DFT results

r²SCAN+rVV10 predicts that a neutral vacancy on the O sublattice (V_O) (next to 1 Ca, 1 Mn and 1 W) in double perovskite Ca2MnWO6 (40-atom cell) (remark: not the ground state) has a maximum site-projected spin moment of 4.276 μ_B. DFT-r2SCAN predicts that Sb on the Ge site (Sb_Ge) in Ba4GeTeI2 [P2/m] (1 in 4) has an energy of substitution of -1.64 eV. DFT (LDA) gives Ca4AgAu2Bi [R-3m] (remark: doubtful: it includes the strain energy of another functional's geometry) a formation energy referenced to the R-3m phases of Ca4Ag3Bi and Ca4Au3Bi of -4.332 meV per atom. DFT-PBEsol gives Rh3Ni [I4/mmm] an a-axis length of 3.708 Å, a lattice constant c of 7.451 Å, a volumetric mass density of 11.91 g/cm³, an average nearest-neighbour interatomic distance of 2.622 Å and a separation of the closest pair of atoms of 2.622 Å. optB88-vdW gives NiPd2Sn4 [P1] a density of electronic states g(E) within roughly 0.4 eV on either side of the Fermi level of 0.425 states/eV per atom. DFT-r2SCAN gives Re on the Pb site (Re_Pb) in altaite (PbTe) (12.5% Re) an a-axis length of 6.421 Å, an average distance from the dopant site to its 6 nearest neighbors of 2.815 Å and a relative change in volume per atom of -5.125 %. MACE-MPA-0 (machine-learned potential) predicts that BaLa2O2(101) surface [I4/mmm] (8.1 Å film) has a surface energy γ of 0.43 J/m^2. DFT-PBEsol predicts that As on the Al site (As_Al) (next to 9 Al and 5 Ru) in Ru2Al3 [I4/mmm] (1 in 27) has an energy of substitution of 0.29 eV. DFT-HSE06 gives CsRbH2Cl4 [I422] a Hill shear modulus of 5.28 GPa, a VRH-averaged elastic modulus E of 13.76 GPa, a c11 of 18.69 GPa, a c12 of 11.72 GPa, a c13 of 6.87 GPa and a c33 of 17.67 GPa. r²SCAN+rVV10 gives vanadium on the Pt site in PtN2 [Pa-3] (1 in 8) (remark: doubtful: the moment doesn't fit the electron count, so bands are partly filled on this k-mesh) a calculated E_LUMO − E_HOMO of 0.000 eV. DFT-r2SCAN predicts that Ir on the Ru site (Ir_Ru) in Ca2LaRuO6 [R-3] (1 in 4) has a net spin magnetisation per cell of 11 μ_B and a maximum site-projected spin moment of 2.101 μ_B. DFT-PBEsol predicts that a neutral Cr antisite on the Mg site (Cr_Mg) (next to 1 Cr, 1 Ga and 10 Mg) in Mg14CrGa [P-6m2] (32-atom cell) has a density of electronic states g(E) within roughly 0.4 eV on either side of the Fermi level of 0.436 states/eV per atom, a spin polarization ratio near the Fermi energy of -9.14 %, a net spin magnetisation per cell of 11.79 μ_B and a maximum site-projected spin moment of 3.892 μ_B. MS0 predicts that MgLa2N2(100) surface [I4/mmm] (9.3 Å film) (remark: doubtful: it includes the strain energy of another functional's geometry) has a surface energy γ of 1.09 J/m^2. r²SCAN0 gives a neutral vacancy on the Al sublattice (V_Al) (site 4 of 5) in Al5PAs2Sb2 [R3m] (70-atom cell) (remark: doubtful) a net spin magnetisation per cell of 3 μ_B. DFT (LDA) predicts that the neutral Zr self-interstitial (Zr_i) in Hf2Zr2S3Se5 [P1] (48-atom cell, from the pure elements) (remark: doubtful: it includes the strain energy of another functional's geometry) has a formation enthalpy of -2.40 eV. DFT-HSE06 gives the (010) surface of Ca3Ni2Sn4 [C2/m] (9.1 Å film) a calculated band gap of 0.00 eV. DFT (LDA) predicts that NaLiCuF6(11-20) surface [P312] (5.0 Å film) has a magnetic moment per atom of 0.00 μB per atom. DFT-r2SCAN predicts that the neutral Mg self-interstitial (Mg_i) in Mg14InSn [P4/mmm] (32-atom cell, from the pure elements) has a formation enthalpy of 2.07 eV. DFT-HSE06 predicts that Al on the Ge site (Al_Ge) in NaGeSbO5 [C2/c] (1 in 6) has a calculated largest spacing between adjacent energy levels near the Fermi level of 3.752 eV, a calculated E_LUMO − E_HOMO of 0.381 eV, a net spin magnetisation per cell of 1 μ_B and a maximum site-projected spin moment of 0.295 μ_B. HISS+SOC gives BNbO4 [F-43m] a calculated direct band gap of 7.296 eV. DFT-PBEsol predicts that Hf2TiSi2 [P4/mbm] (remark: without LO-TO splitting) has a maximum zone-center phonon frequency (no LO-TO splitting) of 441 cm-1. PET-OMAD-S (machine-learned potential) gives the (11-20) surface of ScAgGe [P-6m2] (10.8 Å film) a surface energy γ of 1.36 J/m^2. DFT-r2SCAN gives the neutral Sn self-interstitial (Sn_i) in Sr5Pd2Sn [Fmmm] (32-atom cell) (remark: doubtful: a label or description may not fit the structure that was computed) a density of electronic states g(E) within roughly 0.4 eV on either side of the Fermi level of 0.507 states/eV per atom. DFT-r2SCAN gives the (100) surface of ScZr2Co [Pnma] (12.3 Å film) a density of electronic states g(E) within roughly 0.2 eV on either side of the Fermi level of 1.195 states/eV per atom.